SnBrF (Pnma, #62), (010) surface by r²SCAN => surface energy σ 0.14 J/m^2
CoNi2Si6 (C2/c, #15), (101) surface, no spin by GGA-PBEsol => surface energy σ 1.65 J/m^2
BiMg2GaO6 (R3, #146), (0001) surface by r²SCAN => surface energy σ 1.28 J/m^2
distrontium stannate (Sr2SnO4) (P42/ncm, #138), (110) surface by r²SCAN => surface energy σ 1.09 J/m^2
Li2CaO (P4/nmm), (001) surface by r²SCAN => surface energy σ 0.45 J/m^2
3R-silver aluminum oxide, (01-12) surface by r²SCAN => surface energy σ 0.99 J/m^2
NaCuO (Cmme, #67), (201) surface by r²SCAN => surface energy σ 0.58 J/m^2
Li3Ag2F4 (P3m1, #156), (11-21) surface by r²SCAN => surface energy σ 0.59 J/m^2
InGaS2 (Pnma, #62), (101) surface by r²SCAN+rVV10 => surface energy σ 0.59 J/m^2
Zn2Si2As3P (C2, #5), (30-1) surface by r²SCAN => surface energy σ 0.85 J/m^2
Li3InP2 (I-42d), (111) surface by r²SCAN (remark: may be polar) => surface energy σ 0.68 J/m^2
Sc2WB6 (R-3m), (10-12) surface by r²SCAN => surface energy σ 3.12 J/m^2
Cs4Rb2Ti2O7 (P21/c), (011) surface by r²SCAN => surface energy σ 0.36 J/m^2
Nb5Ni2B5 (Cmcm, #63), (011) surface, no spin by r²SCAN => surface energy σ 3.39 J/m^2
Ta2VRh (Fm-3m, #225), (331) surface by r²SCAN => surface energy σ 2.91 J/m^2
spinel MnRh2O4, (111) surface by r²SCAN+U => surface energy σ 1.63 J/m^2
LaPd4Ag (Cmmm, #65), (201) surface by r²SCAN => surface energy σ 1.22 J/m^2
(BF3)(SeOF2)(CF4)2 (P1, #1), (011) surface by r²SCAN+D4 => surface energy σ 0.06 J/m^2
ruthenium tetraphosphide (RuP4) (P41212, #92), (210) surface by r²SCAN => surface energy σ 1.36 J/m^2
KNaLi2Mg2Si2S8 (Pca21, #29), (012) surface by r²SCAN+rVV10 => surface energy σ 0.50 J/m^2
Pt4HgZn3 (Pmmm), (100) surface by r²SCAN => surface energy σ 1.00 J/m^2
KTlGa2Te3 (C2/m, #12), (021) surface by r²SCAN+rVV10 => surface energy σ 0.35 J/m^2
Th2SnGeTe2 (Pmm2, #25), (010) surface by r²SCAN => surface energy σ 0.32 J/m^2
Nb5TcNi2B6 (Cm), (10-1) surface, no spin by GGA-PBEsol => surface energy σ 3.72 J/m^2
LaInBiSb (C2/m, #12), (311) surface by r²SCAN+rVV10 => surface energy σ 0.68 J/m^2
Sr4SiAs4 (P-43n), (211) surface by r²SCAN+rVV10 (remark: may be polar) => surface energy σ 1.06 J/m^2
Ag3Au3Ge10P12 (R3m, #160), (40-41) surface by r²SCAN+rVV10 (remark: may be polar) => surface energy σ 1.03 J/m^2
Co7Pt (Fm-3m), (111) surface by r²SCAN => surface energy σ 2.12 J/m^2
SrI2·6H2O (P321), (10-11) surface by r²SCAN+rVV10 => surface energy σ 0.24 J/m^2
Ba2Si3Te2O12 (Fdd2, #43), (311) surface by r²SCAN => surface energy σ 0.83 J/m^2
YScTe2SeS (P1, #1), (011) surface by r²SCAN => surface energy σ 0.17 J/m^2
Ta2IrAl3 (P63/mmc, #194), (21-30) surface by r²SCAN => surface energy σ 2.24 J/m^2